First-principles data

## Mn3Pt4Ni in Cmmm
SOGGA results
net magnetic moment: 0.00 μB/atom

## LiFeF6 in R-3
vdW-DF-cx results
net magnetic moment: 0.38 μB/atom

## Cr2NiAu in P4/mmm
MN15-L results
net magnetic moment: 0.06 μB/atom

## MnFe6 in C2/m
PBEsol results
remark: not the ground state; doubtful
net magnetic moment: 0.13 μB/atom

## RuFe2AlC in P4/mmm, spins 120° spiral
PBEsol results
net magnetic moment: 0.00 μB/atom

## TiMnRu2 in P4/mmm
r²SCAN results
net magnetic moment: 0.82 μB/atom

## RuGaCl6 in R-3, +3% (0001) biaxial strain, out-of-plane dimension fixed
r²SCAN results
net magnetic moment: 0.12 μB/atom

## HfVS3Te in P3m1, +1.5% isotropic strain within the (0001) plane
rev-vdW-DF2 results
net magnetic moment: 0.19 μB/atom

## Fe2Sn in P-3m1, ferromagnetic
HSE06 results
net magnetic moment: 1.71 μB/atom

## CsMnVF6 in P-31m
BEEF-vdW results
net magnetic moment: 0.78 μB/atom

## Ce2S2Te in P-3m1
r²SCAN results
net magnetic moment: 0.40 μB/atom

## CrAs2 in Pnnm, ↑↓↑↓ spin order
HSE06 results
net magnetic moment: 0.00 μB/atom

## Zr2Mn6B in Fm-3m, uud state
MVS results
remark: doubtful
net magnetic moment: 0.59 μB/atom

## Au2CoSn in F-43m
BEEF-vdW results
net magnetic moment: 0.35 μB/atom

## Co2Ag2Ru in I4mm
AM05 results
net magnetic moment: 0.54 μB/atom

## SrCaZrVO6 in F-43m
LDA results
net magnetic moment: 0.08 μB/atom

## Co2Pt2PdNi in P4mm, -0.75% biaxial strain in the (001) plane
PBEsol+SOC results
net magnetic moment: 0.89 μB/atom

## alpha-Co in P63/mmc, [1-100] axis strained uniaxially by -2.4%
PBEsol results
net magnetic moment: 1.55 μB/atom
experiment: unstrained Co (P63/mmc): saturation moment per atom 1.72 μB (extrapolated to 0 K)

## TiCoGe in P-62m, at p = 10 GPa
r²SCAN results
net magnetic moment: 0.16 μB/atom

## Ni6IrCo in P4/mmm
r²SCAN results
net magnetic moment: 0.92 μB/atom

## HfNi7 in P-6m2, applied [1-100]–[0001] shear of +3.6%
r²SCAN results
net magnetic moment: 0.28 μB/atom

## MnFe4Pt3 in Pm, +2% biaxial strain in the (001) plane, other dimensions held
r²SCAN results
net magnetic moment: 0.00 μB/atom

## Na2UF6 in Immm
r2SCAN+SOC results
net magnetic moment: 0.21 μB/atom

## LuMoO4 in C2/c
HSE06 results
net magnetic moment: 0.17 μB/atom

## C6H14CuN4O12 in P-1
BEEF-vdW results
net magnetic moment: 0.03 μB/atom

## Mn2FeSi in P4/mmm
r²SCAN results
remark: doubtful: it relaxed to a cell whose proportions differ from the given one's by over 8%
net magnetic moment: 2.01 μB/atom

## Mn2Co3In in P-3m1
LDA results
net magnetic moment: 1.34 μB/atom

## Y3Ni2MnAl3 in P-62m, spins up-up-down
WC results
net magnetic moment: 0.11 μB/atom

## Mn2CrSe6 in C2/m
r2SCAN+rVV10 results
net magnetic moment: 0.92 μB/atom

## URhIn in P-62m, +0.5% isotropic strain within the (0001) plane
HSE06 results
net magnetic moment: 0.80 μB/atom

## NiCN2 in Cmcm
LDA results
net magnetic moment: 0.00 μB/atom

## Co6BPb2 in P-62m
BLYP results
net magnetic moment: 0.73 μB/atom